First-principles data

At the ωB97M-V/SMD//B3LYP-D4 level, Sn–O bond cleavage in Sn(OH)3-OSn(OH)3 (a cluster model of SnO2) by HF2⁻ in aqueous solution (with 2 extra explicit water molecules and 1 M etchant, route where the new group first attaches to the metal) (remark: this method missed its lab check; includes the metal's uptake of water; the metal may hold too few waters; forms with a further bridge, which can be much lower, were left out) shows an electronic energy of the post-reaction complex with respect to the separated reactants of -182.9 kJ mol⁻¹.